Calculated properties

1. Pd₄Hg₂SbTe₂ (0001) [P6₃/mmc, #194], slab: large: RPBE RPBE adsorption energy of OOH 4.00 eV
2. 1T-TiSe₂ (0001), slab: large: RPBE RPBE adsorption energy of OOH 5.18 eV